First-principles data

Compound & Space group & Case & Method & Result \\
\hline
thorium aluminum carbide (Th$_2$Al$_2$C$_3$) & No. 58 & (010) surface, 17.3 Å thick layer & r2SCAN+SOC & average DOS within approximately ±0.2 eV of the Fermi level 0.187 states/eV per atom \\
PH$_4$I & No. 129 & Ge on the P site, site fraction 1/8 & r2SCAN+D3(BJ) & total spin magnetic moment of the cell 0.997 Bohr magnetons; largest atomic spin magnetic moment 0.083 Bohr magnetons \\
B3Si & Imma & Rh substituting for Si (site 1 of 2), 1 in 8 & HSE06 & energy of substitution 1.1 eV \\
Ti3TaW4 & Cmm2 & (100) surface, 6.3 Å film & r2SCAN & average DOS within approximately ±0.2 eV of the Fermi level 1.248 states/eV per atom \\
yttrium zirconium nitride (Y$_5$ZrN$_6$) & No. 12 & (010) surface, 5.1 Å thick layer & PBEsol & workfunction 2.4 eV \\
Cu4ZnCdPb2Te8 & Amm2 & - & PET-OMat-S (machine-learned potential) & bulk modulus B 42 GPa \\
Y-Pd-Ga compound YPd$_6$Ga$_4$ & No. 187 & neutral vacant Ga site (9-fold site), relative to the pure elements, supercell of 33 atoms & PBEsol & formation energy E$_f$ 2.3 eV \\
Ti3Pd4In2 & P-3m1 & (0001) surface, 8.5 Å film & PBEsol+SOC & workfunction 3.8 eV \\